amorphous Ge36S64 by r2SCAN+rVV10 (remark: a learned potential made the glass) -> optical relative permittivity ε$_{opt}$ 5.10, total static dielectric constant 7.81